DFT results

| formula | case | functional | remark | isotropic hyperfine constant a$_{iso}$ of ¹³⁹La [MHz] | lanthanum-139 axial hyperfine parameter b (with A∥ = a + 2b) [MHz] |
|---|---|---|---|---|---|
| hexagonal La$_2$O$_3$ | N–H complex (N$_{O}$–H$_{i}$), charge -1, spin 1/2, on the O site with 6 La at a mean 2.73 Å, about C3v symmetry, nucleus: La with 7 O at 2.36 to 2.82 Å, 4.23 Å from the atom with the most spin, mean of 3 alike | DD-PBE0 on HSE06 geometries | hardly checked against measurements for such a metal; this charge is never the stable one; the orbital term is left out, and may be large; the isotropic part lacks core polarization | -9.63 | 2.26 |